First-principles data

[PBEsol on rescaled r2SCAN geometries] cobalt disilicide in Fm3̄m, #225, P at a vacancy trap on the Co sublattice, P uptake from PH₃ with H₂ evolution, at a site bordered by 8 Si, counting the cost of creating the vacancy by moving one Co to its elemental phase (remark: not checked against measurements): heat of solution without zero-point correction = 1.51 eV, impurity solution energy after r2SCAN zero-point correction = 1.32 eV
[PBEsol on rescaled r2SCAN geometries] ruthenium monosilicide in Pm3̄m, #221, I at a vacancy trap on the Ru sublattice, I neighbouring 8 Si and 6 Ru, vacancy creation included, I from HI precursor giving off H₂, Ru removed to its elemental phase (remark: not checked against measurements): heat of solution without zero-point correction = 8.31 eV, impurity solution energy after r2SCAN zero-point correction = 8.32 eV
[optB86b-vdW on r2SCAN geometries] dititanium nitride in P4₂/mnm, #136, interstitial Nb (remark: not checked against measurements; it pushes an atom of Ti off its site): solution energy of Nb relative to bulk Nb = 5.22 eV
[r²SCAN] amorphous Ti₃₅Al₁₅N₅₀ with one added Zr atom, optimized from starting points in the largest free-volume pockets, avg. over sites (remark: not checked against measurements; a learned potential made the glass; an estimate, as the glass settled further at some sites; the glass settled further at some sites): solution energy referenced to bulk Zr = -1.20 eV
[RPBE on r2SCAN geometries] Ni₂Al₃ in P3̄m1, #164, Co atom occupying an Al lattice site, most stable of the symmetry-inequivalent sites, chemical-potential limits from the pure elements or the onset of spontaneous vacancies, other compounds neglected (remark: not checked against measurements): dissolution energy of Co from bulk Co (Ni-rich) = 0.90 eV, dissolution energy of Co from bulk Co (Al-rich) = 1.90 eV
[r²SCAN] titanium silicon carbide in P6₃/mmc, #194, Os atom occupying a C lattice site (remark: not checked against measurements): dissolution energy of Os with bulk Os and diamond as reference states = 6.53 eV
[RPBE on rescaled r2SCAN geometries] tungsten carbide in P6̄m2, #187, B at a vacancy trap on the C sublattice, B neighbouring 6 W and 2 C, vacancy creation included, B from B₂H₆ precursor giving off H₂, C removed to its elemental phase (remark: not checked against measurements): heat of solution without zero-point correction = 0.81 eV, impurity solution energy after r2SCAN zero-point correction = 0.51 eV
[DD-PBE0 on r2SCAN geometries] interstitial Be atom in porous organosilicate glass (SiCOH) with two methyls per three Si atoms, total charge +1, E_F halfway between the band edges, sample mean over cells with the metal at each cell's lowest-energy site (remark: not checked against measurements; the glass is a bond-switching model): solution energy (atomic Be reference) = -2.34 eV
[PBEsol on r2SCAN geometries] amorphous Ti₄₇N₃₃O₂₀ with one added Sn atom, optimized from starting points in the largest free-volume pockets, avg. over sites (remark: not checked against measurements; a learned potential made the glass): solution energy referenced to bulk Sn = 1.70 eV
[r²SCAN] an extra Au atom in amorphous Si3N4, charge +3, Fermi level at mid-gap, mean over cells' lowest sites (remark: not checked against measurements; a learned potential made the glass; charge or spin leaves the guest in some cells; the guest binds to a flaw of the glass in some cells): solution energy referenced to bulk Au = 6.62 eV, solution energy (atomic Au reference) = 3.19 eV
[DD-PBE0 on r2SCAN geometries] amorphous Sc₂O₃ with one added Rh atom, total charge +2, E_F halfway between the band edges, sample mean over cells with the metal at each cell's lowest-energy site (remark: not checked against measurements; a learned potential made the glass): solution energy (atomic Rh reference) = -2.71 eV
[r2SCAN on r2SCAN+rVV10 geometries] GeS₂ in non-crystalline form, one CH4 molecule, energetically preferred site in one glass model, centered 3.77 Å from the nearest atom of the unperturbed network, closest approach H–S at 3.24 Å (remark: not checked against measurements; a learned potential made the glass): insertion energy (from the gas phase, negative when bound) = -0.11 eV
[optB86b-vdW on r2SCAN geometries] diniobium nitride in P3̄1m, #162, In atom occupying a N lattice site, most favorable crystallographically distinct site (remark: not checked against measurements): dissolution energy of In with bulk In and N₂ as reference states = 9.53 eV
[PBEsol on r2SCAN geometries] one Ge interstitial in organosilicate glass (SiCOH) with one CH3 per Si, total charge +2, E_F halfway between the band edges, sample mean over cells with the metal at each cell's lowest-energy site (remark: not checked against measurements; the glass is a bond-switching model): solution energy referenced to bulk Ge = 4.57 eV, solution energy (atomic Ge reference) = 0.42 eV
[HSE06 on r2SCAN geometries] amorphous TeO₂ with one added Mo atom, charge state 0, averaged over the lowest-energy site in each cell (remark: not checked against measurements; a learned potential made the glass): solution energy (atomic Mo reference) = -6.60 eV
[DD-PBE0 on r2SCAN geometries] interstitial Pt atom in fluorinated silicate glass (SiOF) containing 7% F, total charge +1, E_F halfway between the band edges, sample mean over cells with the metal at each cell's lowest-energy site (remark: not checked against measurements; the glass is a bond-switching model): solution energy (atomic Pt reference) = -1.18 eV
[r²SCAN] purple plague in Fm3̄m, #225, La atom occupying an Au lattice site, chemical-potential range limited by precipitation of the pure elements or by vacancies forming spontaneously, without other compounds as competing phases (remark: not checked against measurements): dissolution energy of La from bulk La (Au-rich) = 3.73 eV, dissolution energy of La from bulk La (Al-rich) = 2.28 eV
[r²SCAN] tungsten disilicide in I4/mmm, #139, S at a vacancy trap on the Si sublattice, S with 5 W and 9 Si neighbors, including Si vacancy formation, chemical potentials from gaseous S₂ for S and the pure element for Si (remark: not checked against measurements; vacancy energies converge slowly with the cell's size in this crystal): heat of solution without zero-point correction = 1.48 eV, ZPE-corrected solution energy = 1.52 eV
[r²SCAN] zirconium diboride in P6/mmm, #191, interstitial Cd (remark: not checked against measurements; may not be converged with the cell's size; it pushes an atom of B off its site): solution energy of Cd relative to bulk Cd = 10.82 eV
[r2SCAN+rVV10] MgAl₂O₄ in non-crystalline form, one Ar atom, energetically preferred site in one glass model, centered 2.15 Å from the nearest atom of the unperturbed network, closest approach Ar–O at 2.59 Å (remark: not checked against measurements; a learned potential made the glass; bonds of the glass change): insertion energy (from the gas phase, negative when bound) = 1.97 eV, ΔZPE of dissolution = 0.04 eV
[r2SCAN+rVV10 on rescaled r2SCAN geometries] HfB2 in P6/mmm, interstitial N, most stable site, N next to 2 B, N taken from N2 gas (remark: not checked against measurements): heat of solution without zero-point correction = 3.61 eV, impurity solution energy after r2SCAN zero-point correction = 3.65 eV
[DD-PBE0 on r2SCAN geometries] amorphous LaAlO₃ with one added Ti atom, total charge +3, E_F halfway between the band edges, sample mean over cells with the metal at each cell's lowest-energy site (remark: not checked against measurements; a learned potential made the glass): solution energy (atomic Ti reference) = -8.09 eV
[optB86b-vdW on r2SCAN geometries] tantalum disilicide in P6₂22, #180, interstitial Fe (remark: not checked against measurements): solution energy of Fe relative to bulk Fe = 1.39 eV
[RPBE on rescaled r2SCAN geometries] TiSi2 in Cmcm, interstitial I, most stable site, I takes a site of Si and pushes that atom out, I next to 6 Ti and 9 Si, host Si displaced off the lattice sites, I taken from I2 gas (remark: not checked against measurements; the lowest interstitial has a host atom off its site, which may take a high barrier to reach; the small cell strains the interstitial, raising its energy): heat of solution without zero-point correction = 8.50 eV, impurity solution energy after r2SCAN zero-point correction = 8.52 eV